Calculated properties

With r2SCAN+rVV10, we obtain for Ca4LaSe5 (I4/mmm, tetragonal) a mean Bader charge (Ca) of 1.49 e, a mean Bader charge (La) of 1.60 e and a mean Bader charge (Se) of -1.51 e.
With r2SCAN+U, we obtain for Li4PuO5 (I4/m, tetragonal) a sizes of spin moments (with spin-orbit coupling, Pu) of 1.79 μB.
With r2SCAN, we obtain for LiNd4Ge4 (Pnma) an electrons per atom (filled shells, Nd 5d) of 2.1, a band centre from the Fermi level (filled shells, Nd 5d) of -2.07 eV, an electrons per atom (filled shells, Ge 4s) of 1.4, a band centre from the Fermi level (filled shells, Ge 4s) of -8.25 eV, an electrons per atom (filled shells, Ge 4p) of 3.0 and a band centre from the Fermi level (filled shells, Ge 4p) of -2.10 eV.
With r2SCAN, we obtain for Tl3Sc3HfS8 (R-3m, rhombohedral) an electron density of states mass of 1.4 m_e, an effective density of conduction states at 300 K of 4.1e+19 per cm³, a distance to the next conduction band of 0.10 eV, a hole mass of 0.41 m_e, a hole density of states mass of 0.56 m_e and an effective density of valence states at 300 K of 1.1e+19 per cm³.